Calculated properties

Within HISS, C on Si's site near the interface of nitrided SiO2 on the polar faces of 4H-SiC (5.8 Å into the 4H-SiC from interface 1, the Si face, (0001), of 4H-SiC against nitrided SiO2, at a site bonded to 4 C) (remark: one site in one model; shallow levels aren't counted) is found to have a stable charge with the Fermi level at the VBM of 4H-SiC of 1 e and a stable charge with the Fermi level at the CBM of 4H-SiC of 0.00 e.